gaseous Sn(allyl)Cl3, name: (allyl)trichlorotin
functional: B2GP-PLYP-D3(BJ)//ωB97X-D3(BJ)
remark: not checked against measurements
adiabatic ionization energy: 9.05 eV